{"formula": "a-InGaZnO4", "case": "Ga atom (bonded to 4 O; 3.42 Å from the defect) at an O vacancy holding two H (charge 0; as two H on metals; the missing O was bonded to 2 In, 1 Ga and 1 Zn; nearest metals In at 2.1 Å, Zn at 2.2 Å, Ga at 2.3 Å, In at 2.6 Å and Zn at 3.0 Å)", "xc": "LAK on r²SCAN geometries", "remark": "such values missed their lab check; a learned potential made the glass", "⁷¹Ga quadrupole coupling C_Q (eQV_zz/h) [MHz]": 26.3}